First-principles data

DFT-r2SCAN predicts that AgZn₂Ga (R3m) ([11̄00]–[112̄0] shear strain: +3.38%) has a D(E) averaged from about 0.2 eV below to about 0.2 eV above EF of 0.263 states/eV per atom, an average vF of 10.35 10⁵ m/s, a strain energy of 0.996 meV per atom and a shear stress of 0.586 GPa.

DFT-r2SCAN predicts that LuPb (Cmcm) has a D(E) averaged from about 0.2 eV below to about 0.2 eV above EF of 0.491 states/eV per atom and an average vF of 5.614 10⁵ m/s.

DFT-r2SCAN predicts that Nb₇Mo (I4/mmm) has a D(E) averaged from about 0.2 eV below to about 0.2 eV above EF of 1.255 states/eV per atom.

AM05 gives FeIr₇ (Fm3̄m) (at 20 GPa) (remark: not the ground state; doubtful) a D(E) averaged from about 0.2 eV below to about 0.2 eV above EF of 1.030 states/eV per atom.

HISS predicts that BaCuPF (P4/nmm) (cell parameters taken from BaMnPF) has a D(E) averaged from about 0.2 eV below to about 0.2 eV above EF of 0.323 states/eV per atom.

optB88-vdW predicts that Al₃Rh₂ (P3̄m1) has a D(E) averaged from about 0.2 eV below to about 0.2 eV above EF of 0.567 states/eV per atom.

SOGGA gives ordered Sn₀.₂Ge₀.₈ (Imma) ((100) biaxial strain, ε∥ = +2.4%, ε⊥ = 0) a D(E) averaged from about 0.2 eV below to about 0.2 eV above EF of 0.089 states/eV per atom.

DFT-HSE06 predicts that TiVW (I4mm) has a D(E) averaged from about 0.2 eV below to about 0.2 eV above EF of 1.076 states/eV per atom and an average vF of 3.884 10⁵ m/s.

DFT-HSE06 predicts that YRhC₂ (Amm2) has a D(E) averaged from about 0.2 eV below to about 0.2 eV above EF of 0.120 states/eV per atom, a VRH shear modulus G of 78.81 GPa, a Young's modulus E in the Hill approximation of 203.6 GPa, a Voigt-Reuss-Hill Poisson ratio ν_VRH of 0.292, a polycrystalline P-wave velocity of 6.282 km s⁻¹ and a polycrystalline shear wave velocity of 3.407 km s⁻¹.

MN15-L predicts that Hf₂Ge (I4/mcm) has a D(E) averaged from about 0.2 eV below to about 0.2 eV above EF of 0.339 states/eV per atom.

r2SCAN+D3(BJ)-ATM predicts that MgCuAl (Imma) (at 5 GPa) has a D(E) averaged from about 0.2 eV below to about 0.2 eV above EF of 0.196 states/eV per atom.

DFT-PBEsol predicts that Ag₃Pd (I4/mmm) (cell parameters taken from Ag₃Cu) has a D(E) averaged from about 0.2 eV below to about 0.2 eV above EF of 0.288 states/eV per atom and an average vF of 10.44 10⁵ m/s.

WC gives TiMn₂Ga (Fm3̄m) (remark: doubtful) a D(E) averaged from about 0.2 eV below to about 0.2 eV above EF of 0.637 states/eV per atom, an average vF of 1.870 10⁵ m/s, a spin polarization around the Fermi energy of -56.37 % and a maximum local spin moment of 1.966 μB.

LDA (VWN) predicts that HfSeH₂ (Pmn2₁) (+2% strain applied along the [100] axis) has a D(E) averaged from about 0.2 eV below to about 0.2 eV above EF of 0.009 states/eV per atom.

HSE03 gives La4CS2 (Cmmm) a D(E) averaged from about 0.2 eV below to about 0.2 eV above EF of 0.587 states/eV per atom.

DFT-PBEsol predicts that CaNbP (P4/nmm) (cell parameters taken from CaZrP) has a D(E) averaged from about 0.2 eV below to about 0.2 eV above EF of 0.886 states/eV per atom, a free-carrier plasma energy averaged over all directions of 2.736 eV, an in-plane Drude plasma frequency of 3.016 eV, an ωp ∥ c of 2.065 eV, a (ρλ)_avg over directions of 18.45 10⁻¹⁶ Ω m² and an in-plane ρλ product of 16.49 10⁻¹⁶ Ω m².

DFT-PBEsol gives Zr4CuZn (P4/mmm) (on the lattice of Ti4CuZn) a D(E) averaged from about 0.2 eV below to about 0.2 eV above EF of 0.753 states/eV per atom.

optB88-vdW predicts that Nb₃Zn₂ (I4/mmm) (cell parameters taken from Nb₃Au₂) has a D(E) averaged from about 0.2 eV below to about 0.2 eV above EF of 0.880 states/eV per atom.

MS-PBEl predicts that BeCu₂PbSe₄ (I4̄2m) has a D(E) averaged from about 0.2 eV below to about 0.2 eV above EF of 0.350 states/eV per atom.

DFT-r2SCAN predicts that BaPt (R3̄m) (remark: doubtful) has a D(E) averaged from about 0.2 eV below to about 0.2 eV above EF of 0.767 states/eV per atom, an average vF of 2.545 10⁵ m/s, a free-carrier plasma energy averaged over all directions of 2.091 eV and an ωp ∥ c of 2.471 eV.

PBEsol+U gives Nd₃SnN (Pm3̄m) a D(E) averaged from about 0.2 eV below to about 0.2 eV above EF of 0.636 states/eV per atom, a spin polarization around the Fermi energy of 32.42 % and a maximum local spin moment of 2.970 μB.

LDA (VWN) predicts that BaMgIn₃ (I4̄m2) ((001)-plane biaxial strain: +0.5%) has a D(E) averaged from about 0.2 eV below to about 0.2 eV above EF of 0.351 states/eV per atom.

OFR2 gives SrPtBi₂ (Cmmm) a D(E) averaged from about 0.2 eV below to about 0.2 eV above EF of 0.200 states/eV per atom.

WC predicts that Ti3TaAl2C2 (P3m1) has a D(E) averaged from about 0.2 eV below to about 0.2 eV above EF of 0.371 states/eV per atom.

SOGGA predicts that Y₂InS (R3̄m) has a D(E) averaged from about 0.2 eV below to about 0.2 eV above EF of 0.473 states/eV per atom.

vdW-DF3-opt2 gives CdCo₂P₂ (I4/mmm) a D(E) averaged from about 0.2 eV below to about 0.2 eV above EF of 0.634 states/eV per atom.

PBEsol+SOC predicts that CoNiAg (I4mm) has a D(E) averaged from about 0.2 eV below to about 0.2 eV above EF of 0.990 states/eV per atom, a maximum local spin moment of 1.741 μB and a largest orbital moment magnitude on any atom of 0.084 μB.

TM predicts that Y₂PtCuAl₄ (Amm2) (cell parameters taken from Sc₂PtCuAl₄) has a D(E) averaged from about 0.2 eV below to about 0.2 eV above EF of 0.269 states/eV per atom.

BEEF-vdW gives SrAuIn₂Ge (I4mm) a D(E) averaged from about 0.2 eV below to about 0.2 eV above EF of 0.280 states/eV per atom.

DFT-r2SCAN predicts that Hf₂CuIr (Fm3̄m) has a D(E) averaged from about 0.2 eV below to about 0.2 eV above EF of 0.609 states/eV per atom.

rVV10 predicts that NbPt₂ (Immm) has a D(E) averaged from about 0.2 eV below to about 0.2 eV above EF of 0.603 states/eV per atom and an average vF of 5.704 10⁵ m/s.

DFT (LDA) predicts that ZrMoN₂ (Amm2) has a D(E) averaged from about 0.2 eV below to about 0.2 eV above EF of 0.297 states/eV per atom.